Simulation summary

Ge2PtSe3S3 (Cm, No. 8) / DFT-LDA / directionally averaged hole effective mass (harmonic mean): 0.439 m_e
In7P2As3Sb2 (R3m, No. 160), uniaxial ε_[1-100] = -2.25%, ε⊥ = 0 / DFT (PBEsol) (remark: without LO-TO splitting) / top zone-centre optical mode: 311 1/cm